K2PdPtO4 (space group Amm2)
functional: r2SCAN meta-GGA
mean Bader basin volume (K): 20.2 Å³
mean Bader basin volume (Pd): 21.1 Å³
mean Bader basin volume (Pt): 22.5 Å³
mean Bader basin volume (O): 15.9 Å³

ZrY$_3$Li$_3$Se$_8$ (space group R-3m, no. 166)
functional: r2SCAN meta-GGA
mean Bader basin volume (Li): 4.0 Å³
mean Bader basin volume (Y): 15.0 Å³
mean Bader basin volume (Zr): 13.4 Å³
mean Bader basin volume (Se): 36.6 Å³

Cu12Ge3Si (space group P4/mmm)
functional: r2SCAN meta-GGA
mean Bader basin volume (Cu): 11.4 Å³
mean Bader basin volume (Ge): 14.9 Å³
mean Bader basin volume (Si): 13.4 Å³

AcYGeO$_5$ (space group C2/c, no. 15)
functional: r2SCAN meta-GGA
mean Bader basin volume (Y): 12.4 Å³
mean Bader basin volume (Ac): 22.4 Å³
mean Bader basin volume (Ge): 8.1 Å³
mean Bader basin volume (O): 15.9 Å³